Task: estimate the r2SCAN+rVV10 result for a surface Ni atom (bonded to 6 Al and 4 Ni, and to 2 O of the adsorbate; 0.2 Å below the adsorbate-free surface's top heavy atom) beside reacted O3 (split into 3 × O (on Al and Ni)) on clean NiAl(110) (θ = 1.08 nm⁻²) (remark: other products may be lower).
Answer: shortest Ni–Al bond 2.35 Å, longest Ni-Al bond distance 2.66 Å, smallest bonded Ni–Ni distance 2.71 Å, longest Ni-Ni bond distance 2.97 Å, shortest Ni(surface)–O(adsorbate) bond length 1.99 Å and Ni-O bond length to adsorbate (max) 2.02 Å